First-principles data

DFT (PBEsol) run on HgPtS₂ (space group P3m1) (remark: without LO-TO splitting) finished: highest phonon wavenumber at q = 0 (without LO–TO splitting) = 332 1/cm
AM05 run on AgCuCl₂ (space group P4̄m2) (remark: without LO-TO splitting) finished: highest phonon wavenumber at q = 0 (without LO–TO splitting) = 230 1/cm
r2SCAN meta-GGA run on CdInGaSe2Te2 (space group C2), -1.2% uniaxial strain along [001] (remark: without LO-TO splitting) finished: highest phonon wavenumber at q = 0 (without LO–TO splitting) = 236 1/cm
PET-OMat-S+D3(BJ) (machine-learned potential) run on Rb₄H₄TeSSe₂ (space group Cm) (remark: without LO-TO splitting) finished: highest phonon wavenumber at q = 0 (without LO–TO splitting) = 2578 1/cm
MACE-MPA-0 (machine-learned potential) run on PtBaGe₃ (space group I4mm) (remark: without LO-TO splitting) finished: highest phonon wavenumber at q = 0 (without LO–TO splitting) = 184 1/cm
DFT (PBEsol) run on Cs2NaRhI4Br2 (space group C2/m), on the lattice of Rb2NaRhI4Br2 (remark: without LO-TO splitting) finished: highest phonon wavenumber at q = 0 (without LO–TO splitting) = 243 1/cm
DFT (PBEsol) run on MgCd2Se3 (space group Cmc21), +1% biaxial strain in the (001) plane (remark: without LO-TO splitting) finished: highest phonon wavenumber at q = 0 (without LO–TO splitting) = 270 1/cm
r2SCAN meta-GGA run on BeHgSn2As4 (space group I-4) (remark: without LO-TO splitting) finished: highest phonon wavenumber at q = 0 (without LO–TO splitting) = 471 1/cm
HSE06 hybrid DFT run on AuRhLa₂C (space group P4/mmm) (remark: without LO-TO splitting) finished: highest phonon wavenumber at q = 0 (without LO–TO splitting) = 696 1/cm
r2SCAN meta-GGA run on TaRhCo4 (space group F-43m) (remark: doubtful; without LO-TO splitting) finished: highest phonon wavenumber at q = 0 (without LO–TO splitting) = 352 1/cm
r2SCAN meta-GGA run on W (space group Pm3̄n), -0.75% biaxial strain in the (001) plane (remark: without LO-TO splitting) finished: highest phonon wavenumber at q = 0 (without LO–TO splitting) = 258 1/cm
DFT (PBEsol) run on ZnNiCo₂N (space group P4/mmm) (remark: without LO-TO splitting) finished: highest phonon wavenumber at q = 0 (without LO–TO splitting) = 624 1/cm
r2SCAN meta-GGA run on Ni₂PdPtSi₂ (space group P4mm) (remark: without LO-TO splitting) finished: highest phonon wavenumber at q = 0 (without LO–TO splitting) = 445 1/cm
DFT (PBEsol) run on Al₂PtIr (space group Cmme) (remark: without LO-TO splitting) finished: highest phonon wavenumber at q = 0 (without LO–TO splitting) = 421 1/cm
r2SCAN meta-GGA run on Hf₂NaN₃ (space group P3̄m1), -0.5% biaxial strain in the (0001) plane (remark: without LO-TO splitting) finished: highest phonon wavenumber at q = 0 (without LO–TO splitting) = 657 1/cm
PET-OMat-S (machine-learned potential) run on Au₂VNb (space group P4/mmm), +1.5% biaxial strain in the (110) plane (remark: without LO-TO splitting) finished: highest phonon wavenumber at q = 0 (without LO–TO splitting) = 183 1/cm
DFT (PBEsol) run on Sr₂AsI (space group R3̄m), +3% uniaxial strain along [1-100] (remark: without LO-TO splitting) finished: highest phonon wavenumber at q = 0 (without LO–TO splitting) = 152 1/cm
DFT (PBEsol) run on Mo3Al2Cu3 (space group P-4m2) (remark: without LO-TO splitting) finished: highest phonon wavenumber at q = 0 (without LO–TO splitting) = 339 1/cm
MACE-MPA-0 (machine-learned potential) run on PtLaGe₃ (space group I4mm), +3% uniaxial strain along [001] (remark: without LO-TO splitting) finished: highest phonon wavenumber at q = 0 (without LO–TO splitting) = 206 1/cm
r2SCAN+D3(BJ) run on SiF₄ (space group I4̄3m), at 4 GPa (remark: without LO-TO splitting) finished: highest phonon wavenumber at q = 0 (without LO–TO splitting) = 985 1/cm
r2SCAN meta-GGA run on Al₃CoTi₂ (space group P4/mmm) (remark: without LO-TO splitting) finished: highest phonon wavenumber at q = 0 (without LO–TO splitting) = 373 1/cm
HSE06 hybrid DFT run on SnCoLa₃ (space group Pm3̄m) (remark: without LO-TO splitting) finished: highest phonon wavenumber at q = 0 (without LO–TO splitting) = 124 1/cm
PET-OMat-S (machine-learned potential) run on RuPSe (space group P2₁/c), +2.25% biaxial strain in the (001) plane (remark: without LO-TO splitting) finished: highest phonon wavenumber at q = 0 (without LO–TO splitting) = 352 1/cm
r2SCAN+D4 run on CaMg2P2O8 (space group P-3) (remark: without LO-TO splitting) finished: highest phonon wavenumber at q = 0 (without LO–TO splitting) = 1203 1/cm